DFT results

We ran PET-OMat-S (machine-learned potential) on Nb2WCN2 (space group No. 38) (+1.5% shear deformation between [010] and [001]) and found that its strain energy is 1.510 meV per atom and its tangential stress is 2.901 GPa.
We ran SevenNet-0 (machine-learned potential) on the W-Mn-Fe-Al compound WMnFeAl (space group No. 216) (-1% (001) biaxial strain) and found that its wavenumber of the lowest-lying optical phonon at the Brillouin zone centre (negative if imaginary) is 142.5 cm-1.
When TaW2Mo2 (space group I4/mmm) is calculated with PBEsol (remark: without LO-TO splitting), the highest phonon wavenumber at q = 0 (without LO–TO splitting) is 252 cm-1.
When Ni5AsTe2 (space group No. 139) is calculated with SG4, the theoretical Eg is 0.00 eV.
We ran MACE-MPA-0 (machine-learned potential) on ordered Cd0.5Hg0.5S (space group No. 160) (remark: without LO-TO splitting) and found that its highest phonon wavenumber at q = 0 (without LO–TO splitting) is 271 cm-1.
When rubidium mercury indium fluoride (RbHgInF6) (space group No. 149) is calculated with HSE06, the theoretical lowest direct bandgap is 5.021 eV.
We ran PBEsol on potassium sodium copper fluoride (K2NaCuF6) (space group No. 225) and found that its wavenumber of the lowest-lying optical phonon at the Brillouin zone centre (negative if imaginary) is -32.19 cm-1.
When ordered Zr0.5Ti0.5Ta2Mo3 (space group No. 12) is calculated with r2SCAN, the average nearest-neighbor distance at the 14-coordinate Ta site is 2.974 angstrom.
We ran SG4 on KYTe2 (space group P-3m1) and found that its wavenumber of the lowest-lying optical phonon at the Brillouin zone centre (negative if imaginary) is 81.56 cm-1, its ε∞ (isotropic average) is 6.923 and its static refractive index n(0) averaged over directions is 2.631.
We ran LAK on the La-Mg compound LaMg (space group No. 74) and found that its electronic DOS in a window of about ±0.2 eV centered on the Fermi energy is 0.842 states/eV per atom and its average Fermi velocity is 3.718 10⁵ m/s.
When the Ca-Ag-Al compound Ca2Ag2Al (space group No. 71) is calculated with LDA, the electronic DOS in a window of about ±0.2 eV centered on the Fermi energy is 0.473 states/eV per atom.
We ran PBEsol on potassium gold phosphide (K5AuP2) (space group No. 166) and found that its electron effective mass is 0.26 m_0.